Computed values

With PBE0-D3(BJ)//ωB97X-D3(BJ), we obtain for electron-impact cracking of GeF$_4$(NH$_3$) gas to GeF$_3$(NH$_3$)⁺ + F + 2e⁻ (remark: not checked against measurements) a thermochemical threshold energy at 0 K of 12.15 eV. Calculations on the formation of rearranged Al(O$_2$CH)⁻ and neutral O$_2$CH by DEA to gaseous Al(O$_2$CH)$_2$ with CCSD(T)//ωB97X-D3(BJ) (remark: not checked against measurements) yield a thermochemical threshold energy at 0 K of 3.87 eV. Calculations on the gas-phase ion-pair dissociation e⁻ + CHClBr → CClBr⁺ + H⁻ + e⁻ with ωB97M-V//ωB97X-D3(BJ) (remark: not checked against measurements) yield a thermochemical threshold energy at 0 K of 11.88 eV. With PBE0-D3(BJ)//ωB97X-D3(BJ), we obtain for the gas-phase dissociative ionization e⁻ + Al(NMe2)3 → Al(NMe2)2⁺ + NMe2 + 2 e⁻ (remark: not checked against measurements) a thermochemical threshold energy at 0 K of 10.11 eV. With r2SCAN-D4//ωB97X-D3(BJ), we obtain for the gas-phase dissociative electron attachment e⁻ + GaH2(OtBu) → GaH2⁻ + OtBu (remark: not checked against measurements) a thermochemical threshold energy at 0 K of 2.77 eV. Calculations on the gas-phase ion-pair formation e⁻ + TaHCl → TaH⁺ + Cl⁻ + e⁻ with PBE0-D3(BJ)//ωB97X-D3(BJ) (remark: not checked against measurements; a ground state's spin is unsure) yield a thermochemical threshold energy at 0 K of 8.60 eV. With CCSD(T)//ωB97X-D3(BJ), we obtain for the gas-phase ion-pair formation e⁻ + BBr3(SMe2) → BBr3⁻ + Me2S⁺ + e⁻ (remark: not checked against measurements) a thermochemical threshold energy at 0 K of 8.58 eV. With CCSD(T)//ωB97X-D3(BJ), we obtain for the gas-phase dissociative ionization e⁻ + SiH2(NMe3) → SiH(NMe3)⁺ + H + 2 e⁻ (remark: not checked against measurements) a thermochemical threshold energy at 0 K of 9.24 eV. With ωB97M-V//ωB97X-D3(BJ), we obtain for the gas-phase dissociative ionization e⁻ + SiCl(NMe2) → SiCl + NMe2⁺ + 2 e⁻ (remark: not checked against measurements; a ground state's spin is unsure; the ion is taken intact, though it has a lower isomer) a thermochemical threshold energy at 0 K of 12.90 eV. With B2GP-PLYP-D3(BJ)//ωB97X-D3(BJ), we obtain for the gas-phase dissociative ionization e⁻ + Sn(OH) → Sn⁺ + OH + 2 e⁻ (remark: not checked against measurements) a thermochemical threshold energy at 0 K of 10.79 eV. With ωB97M-V//ωB97X-D3(BJ), we obtain for the gas-phase dissociative ionization e⁻ + Ru(PhEt) → Ru + PhEt⁺ + 2 e⁻ (PhEt: ethylbenzene) (remark: not checked against measurements; an atom's spin-orbit lowering may be too small) a thermochemical threshold energy at 0 K of 10.51 eV. Calculations on dissociative ionization of gaseous YCl$_2$Br into YCl$_2$ + Br⁺ + 2 e⁻ by electron impact with r2SCAN-D4//ωB97X-D3(BJ) (remark: not checked against measurements) yield a thermochemical threshold energy at 0 K of 16.51 eV.